tetragonal La-Ag-Au-Sn compound La$_2$AgAu$_3$Sn$_4$ (space group P$\bar{4}$m2, No. 115), neutral tin vacancy (site 1 of 3), supercell size: 30 atoms / HSE06 / density of states within about 0.4 eV of the Fermi level: 0.308 states/eV per atom
WVS4 (space group P-3m1) / r2SCAN+rVV10 / density of states within about 0.4 eV of the Fermi level: 0.157 states/eV per atom / spin polarisation near the Fermi level: -53.15 % / largest spin moment on one atom: 0.957 μB